{"compound": "Gd2H4S", "space_group": "R-3m", "method": "r²SCAN", "modulus of elasticity in shear [GPa]": 61.8, "tensile modulus [GPa]": 150, "Poisson's coefficient ν": 0.21, "mass density [g/cm3]": 6.73, "bulk modulus under hydrostatic loading [GPa]": 87.5, "universal anisotropy index A^U": 0.33}
{"compound": "Sr2PtZn", "space_group": "Amm2", "method": "r²SCAN", "modulus of elasticity in shear [GPa]": 19.3, "tensile modulus [GPa]": 49.5, "Poisson's coefficient ν": 0.28, "mass density [g/cm3]": 6.33, "bulk modulus under hydrostatic loading [GPa]": 37.5, "universal anisotropy index A^U": 0.20}
{"compound": "PtInTe4", "space_group": "C2/m", "method": "r2SCAN+rVV10", "modulus of elasticity in shear [GPa]": 21.4, "tensile modulus [GPa]": 56.2, "Poisson's coefficient ν": 0.32, "mass density [g/cm3]": 8.19, "bulk modulus under hydrostatic loading [GPa]": 46.5, "universal anisotropy index A^U": 2.3}
{"compound": "SrBiTaO6", "space_group": "P-31c", "method": "r²SCAN", "modulus of elasticity in shear [GPa]": 39.2, "tensile modulus [GPa]": 103, "Poisson's coefficient ν": 0.31, "mass density [g/cm3]": 6.92, "bulk modulus under hydrostatic loading [GPa]": 77.6, "universal anisotropy index A^U": 1.2}